Computed values

According to r2SCAN, hexagonal CoS$_{6}$Ta$_{3}$ (P6$_{3}$22) has a calculated band gap with spin-orbit coupling of 0.00 eV. Experimentally, it has a band gap of 0 eV (metallic, no gap).
At the r2SCAN+rVV10 level, monoclinic NbRuTe$_{2}$ (P2$_{1}$/c) shows a mean Bader basin volume (Ru) of 17.3 Å³, a mean Bader basin volume (Nb) of 14.6 Å³ and a mean Bader basin volume (Te) of 31.9 Å³.
At the r2SCAN level, rhombohedral H$_{3}$O$_{3}$Yb (R$\bar{3}$) shows a mean Bader charge (Yb) of 2.23 e, a mean Bader charge (O) of -1.35 e and a mean Bader charge (H) of 0.60 e.
At the r2SCAN+U level, trigonal F$_{6}$MgMnSn (P312) shows a log moment slope with log volume of 0.00 and a hydrostatic bulk modulus of 67.4 GPa.
According to r2SCAN+rVV10, rhombohedral AgSe$_{2}$Y (R$\bar{3}$m) has a nearest neighbours (Ag–Se) of 2.45 Å and a nearest neighbours (Y–Se) of 2.85 Å.
According to r2SCAN+rVV10, monoclinic Cm$_{2}$Cl$_{3}$ (C2/m) has an energy of formation of -2.06 eV per atom.
According to r2SCAN, monoclinic Al$_{14}$Cu$_{3}$S$_{24}$ (Cm) has a bulk over shear modulus of 2.10, a longitudinal sound speed of 6.97 km/s, a transverse sound speed of 3.76 km/s, a mean sound speed of 4.20 km/s, a Debye temperature of 477 K and a minimum lattice thermal conductivity of 1.2 W/(m K).
At the r2SCAN level, tetragonal Cu$_{4}$LaP$_{3}$ (P4/mmm) shows a mean Bader basin volume (La) of 21.1 Å³, a mean Bader basin volume (Cu) of 12.1 Å³ and a mean Bader basin volume (P) of 19.0 Å³.
According to r2SCAN+rVV10, C8H20NiO4P2S4 (P21/c) has a field gradient Vzz (Ni) of -20.5 ×10²¹ V/m², a field gradient's asymmetry (Ni) of 0.08, a quadrupole coupling size (Ni) of 80.3 MHz, a highest NQR line (Ni) of 40.2 MHz, a field gradient Vzz (P) of -2.45 ×10²¹ V/m² and a field gradient's asymmetry (P) of 0.35.
At the r2SCAN+rVV10 level, monoclinic Ac$_{2}$Cs$_{2}$PaS$_{6}$ (C2/m) shows a field gradient Vzz (Cs) of -9.69 ×10²¹ V/m², a field gradient's asymmetry (Cs) of 0.16, a quadrupole coupling size (Cs) of 0.803 MHz, a highest NQR line (Cs) of 0.172 MHz, a field gradient Vzz (Ac) of 20.3 ×10²¹ V/m² and a field gradient's asymmetry (Ac) of 0.05.
According to r2SCAN, monoclinic MoN$_{3}$Y (P2$_{1}$/m) has a mean Bader basin volume (Y) of 13.8 Å³, a mean Bader basin volume (Mo) of 11.1 Å³ and a mean Bader basin volume (N) of 17.3 Å³.
According to r2SCAN, tetragonal CaLi$_{2}$S$_{4}$Sn (I$\bar{4}$2m) has a mean electron mass of 0.80 electron masses.